DFT results

formula; system; functional; remark; E_ads of the molecule (negative = bound) [eV]
hydroxylated m-HfO2(-111) (2.3 terminal OH/nm², 2.3 bridging OH/nm²); "tricarbonyl(trimethylenemethane)ruthenium adsorbed on a full inhibitor layer of (dimethylamino)trimethylsilane (bound by SiMe3(NMe2) + H* → SiC3H9* + C2H7N; 3.1 per nm²), slab cell with a surface area of 1.31 nm²"; r2SCAN+rVV10; not checked against measurements; -0.44